First-principles data

PBEsol, Reuss's bound at 300 K run on orthorhombic AgNa3O2 [No. 72] finished: Reuss-averaged bulk modulus at room temperature (PBEsol) = 49 GPa